Calculated properties

At the PBEsol level, orthorhombic Sn (space group Imma, no. 74) shows a length of lattice vector a of 5.820 angstrom, a lattice constant b of 5.834 angstrom, a unit-cell parameter c of 3.165 angstrom, a density of 7.337 g cm⁻³ and a mean nearest-neighbour distance of 3.019 angstrom. When Sn (white (β), I41/amd) is measured, the density is 7.28 g/cm³ (298 K).
At the PBE level, tetragonal PrNi9In2 (space group P4/mbm, no. 127) shows a length of lattice vector a of 8.279 angstrom and a unit-cell parameter c of 4.874 angstrom. Measurements on it find a = 8.275, c = 4.871 Å (YNi9In2 type).
At the PBEsol level, LiFeS2O8 (space group C2/m) (-0.75% biaxial strain in the (100) plane) shows a length of lattice vector a of 7.952 angstrom, a lattice constant b of 5.167 angstrom, a unit-cell parameter c of 6.647 angstrom, a density of 3.104 g cm⁻³, a mean nearest-neighbour distance of 1.559 angstrom and a shortest S–neighbor distance in the first coordination shell of 1.445 angstrom.
At the PBE+D3(BJ) level, orthorhombic ordered W0.75Mo0.25S2 (space group Pmm2, no. 25) (under biaxial strain of -0.8% in the (010) plane) shows a length of lattice vector a of 3.128 angstrom, a lattice constant b of 12.16 angstrom, a unit-cell parameter c of 5.418 angstrom, a density of 7.282 g cm⁻³, a mean nearest-neighbour distance of 2.400 angstrom and a shortest W–neighbor distance in the first coordination shell of 2.395 angstrom.
According to PBEsol, monoclinic Ge11Si (space group Cm, no. 8) (under biaxial strain of +0.5% in the (010) plane) has a length of lattice vector a of 17.48 angstrom, a lattice constant b of 4.004 angstrom, a unit-cell parameter c of 8.065 angstrom, a density of 5.002 g cm⁻³, a mean nearest-neighbour distance of 2.449 angstrom and a shortest Si–neighbor distance in the first coordination shell of 2.423 angstrom.
According to PBEsol, monoclinic ordered Sc0.5In0.5N (space group C2/m, no. 12) has a length of lattice vector a of 10.69 angstrom, a lattice constant b of 3.231 angstrom, a unit-cell parameter c of 9.113 angstrom, a density of 6.590 g cm⁻³, a mean nearest-neighbour distance of 2.239 angstrom and a β (conventional cell) of 115.5 °.
At the PBEsol level, orthorhombic CdMnTe2 (space group Pmmm, no. 47) shows a length of lattice vector a of 4.109 angstrom, a lattice constant b of 4.134 angstrom, a unit-cell parameter c of 5.872 angstrom, a density of 7.035 g cm⁻³ and a mean nearest-neighbour distance of 2.914 angstrom.
At the PBE level, δ2-MoN (under 10 GPa) shows a length of lattice vector a of 2.828 angstrom, a unit-cell parameter c of 5.653 angstrom, a density of 9.324 g cm⁻³, a mean nearest-neighbour distance of 2.160 angstrom, a shortest N–neighbor distance in the first coordination shell of 2.160 angstrom and a maximum first-shell N–neighbour separation r_max of 2.160 angstrom. Experiment gives MoN (phase not stated) at ambient pressure a density of 9180 kg/m³, or 9.18 g/cm³.
According to PBE, rhombohedral Pr2Mn4Co13 (space group R3m, no. 160) has a length of lattice vector a of 8.439 angstrom and a unit-cell parameter c of 12.35 angstrom.
According to PBE, monoclinic ordered NiGe0.125Si0.875 (space group Pm, no. 6) (+3.6% uniaxial deformation along [001]) has a length of lattice vector a of 5.334 angstrom, a lattice constant b of 3.203 angstrom, a unit-cell parameter c of 11.71 angstrom, a density of 6.132 g cm⁻³, a mean nearest-neighbour distance of 2.308 angstrom and a shortest Ge–neighbor distance in the first coordination shell of 2.362 angstrom.
At the PBEsol level, tetragonal Co15Al4 (space group P4/mmm, no. 123) (under biaxial strain of -2% in the (001) plane) shows a length of lattice vector a of 3.475 angstrom, a unit-cell parameter c of 17.58 angstrom, a density of 7.761 g cm⁻³, a mean nearest-neighbour distance of 2.420 angstrom, a shortest Al–neighbor distance in the first coordination shell of 2.457 angstrom and a maximum first-shell Al–neighbour separation r_max of 2.524 angstrom.
According to PBE+U, rhombohedral LiCrMn3O8 (space group R3m, no. 160) has a length of lattice vector a of 5.825 angstrom and a unit-cell parameter c of 14.59 angstrom.